C DB backed by three Si atoms near the interface of SiO2 with the polar faces of 4H-SiC, interface model 4, 0.8 Å into the 4H-SiC from interface 2, the C face, (000-1), of 4H-SiC against SiO2, total charge 0, reaction: C• + H2 → C-H + H
functional: DFT-r2SCAN
remark: one path at one site in one model; the products have a lower arrangement; the same calculation in HSE06 missed its lab check
reverse energy barrier: 0.15 eV
reaction energy: -0.04 eV

amorphous In-Ga-Zn-O (In:Ga:Zn = 1:2:1), O atom (neighbours Ga at 1.91 Å (which has 5 O), Zn at 2.00 Å (4 O), In at 2.08 Å (5 O), Zn at 2.27 Å (5 O)), defect-free, melt-quenched sample 3, broadened by 1 eV, energy scale aligned to the experimental peak of ZnO
functional: r2SCAN with half a core hole
remark: not checked against measurements; a learned potential made the glass
height of the only peak in the O K-edge absorption cross-section: 1.56 Mb